Calculations on the ligand transfer F* + Si(CH3)3(NMe2) → NMe2* + SiF(CH3)3, which hands NMe2 to a top Zn atom (originally bonded to 5 F) on ZnF2 (110) surface (surface unit cell of 1.65 nm²) with r²SCAN+rVV10 yield a length of the newly formed N-Zn bond in the product of 2.01 angstrom.